Simulation summary

Compound & Space group & System & Method & Result \\
\hline
tetragonal NbNi$_{2}$Al & P4/mmm, #123 & with the lattice vectors of NbPd$_{2}$Al & GGA-PBEsol & (ρλ)_ab 6.934 10⁻¹⁶ Ω m²; product of resistivity and electron mean free path along the c direction 12.41 10⁻¹⁶ Ω m² \\
cubic Au & Fm$\bar{3}$m, #225 & +1.5% uniaxial deformation along [001] & GGA-PBEsol & (ρλ)_ab 8.392 10⁻¹⁶ Ω m²; product of resistivity and electron mean free path along the c direction 8.328 10⁻¹⁶ Ω m² \\
tetragonal WNi$_{2}$Au & P4/mmm, #123 & with the lattice vectors of WNi$_{2}$Cu & r²SCAN & (ρλ)_ab 7.260 10⁻¹⁶ Ω m²; product of resistivity and electron mean free path along the c direction 10.47 10⁻¹⁶ Ω m² \\
Ca2PdZnP2 & P-6m2 & - & GGA-PBEsol & (ρλ)_ab 17.35 10⁻¹⁶ Ω m²; product of resistivity and electron mean free path along the c direction 33.58 10⁻¹⁶ Ω m²; ν$_{H}$ 0.297; longitudinal sound velocity v$_{l}$ (polycrystalline) 4.968 km s⁻¹; v$_{t}$ (polycrystal) 2.670 km s⁻¹; θ$_{D}$^el 329.6 K \\